## V₃W₅ (P4/mmm, No. 123), (110)-oriented surface, film 4.4 angstroms in thickness
HISS results
electron work function: 4.9 eV

## Pd₅Au₂Cu (I4/mmm, No. 139)
HSE06 hybrid DFT results
N(E) within ~0.4 eV of E_F: 0.558 states/eV per atom